Calculated properties

With PBEsol+DMFT, we obtain for SnTiS2Se2 (space group P3m1) (at 4 gigapascals) a calculated band gap of 0.00 eV.